crystal; space group; system; functional; remark; result
HfO2; Pca2_1; La_Hf defect, charge 0, spin 1/2, about C1 symmetry, nucleus: O with 3 Hf at 2.11 to 2.24 Å and 1 La at 2.43 Å, 4.66 Å from the atom with the most spin; r2SCAN on HSE06 geometries; "a lower, rearranged state exists; the electron may be partly the host's own"; "¹⁷O NQCC -1.50 MHz; net unpaired spin inside the atomic Voronoi polyhedron 0.027 electrons"
HfZrO4; Pc; C on O's site next to W on Hf's site, polar orthorhombic phase, Hf and Zr in alternate (001) planes, charge +1, spin 1/2, on the O site with 2 Hf and 1 Zr at a mean 2.11 Å, about C1 symmetry, nucleus: O with 2 Hf at 2.03 to 2.17 Å and 1 Zr at 2.15 Å, 2.7 Å from the atom with the most spin; r2SCAN on HSE06 geometries; this charge is never the stable one; "¹⁷O NQCC 1.65 MHz; net unpaired spin inside the atomic Voronoi polyhedron 0.025 electrons"
sapphire (Al2O3); -; Y_Al–Vac_O complex, charge -1, spin 1/2, about C1 symmetry, nucleus: O with 4 Al at 1.84 to 2.07 Å, 3.19 Å from the atom with the most spin; r2SCAN on HSE06 geometries; -; "¹⁷O NQCC 2.33 MHz; net unpaired spin inside the atomic Voronoi polyhedron 0.054 electrons"
hexagonal La2O3; -; N_O–Si_La complex, charge -1, spin 1/2, on the O site with 4 La at a mean 2.39 Å, about C1 symmetry, nucleus: O with 4 La at 2.32 to 2.42 Å, 4.61 Å from the atom with the most spin; r2SCAN on HSE06 geometries; "this charge is never the stable one; the cell is far too small for this state"; "¹⁷O NQCC 0.86 MHz; net unpaired spin inside the atomic Voronoi polyhedron 0.074 electrons"
m-ZrO2; -; Ca_Zr–H_i complex, charge 0, spin 1/2, about C1 symmetry, nucleus: O with 2 Zr at 2.09 to 2.14 Å, 1 O at 2.30 Å and 1 Ca at 2.50 Å, with the most spin; r2SCAN on HSE06 geometries; this charge is never the stable one; "¹⁷O NQCC -10.1 MHz; net unpaired spin inside the atomic Voronoi polyhedron 0.595 electrons"
ZrSiO4; I4_1/amd; P_Si defect, charge -2, spin 1/2, about C1 symmetry, nucleus: O with 1 Si at 1.66 Å and 2 Zr at 2.08 to 2.31 Å, 2.87 Å from the atom with the most spin; DD-PBE0 on HSE06 geometries; "this charge is never the stable one; the sign means little, as η is near 1"; ¹⁷O NQCC 3.10 MHz
beta-Ga2O3; -; Ca_Ga–In_Ga complex, charge 0, spin 1/2, on the Ga site with 6 O at a mean 2.00 Å and the Ga site with 6 O at a mean 2.00 Å, about C1 symmetry, nucleus: O with 3 Ga at 1.86 to 1.95 Å, 2.76 Å from the atom with the most spin; r2SCAN on HSE06 geometries; -; "¹⁷O NQCC 6.13 MHz; net unpaired spin inside the atomic Voronoi polyhedron 0.058 electrons"